- Pd2GeO6 (space group No. 12), freestanding sheet, layer count 3: HLE16 hole effective mass (harmonic mean over directions) 2.893 m₀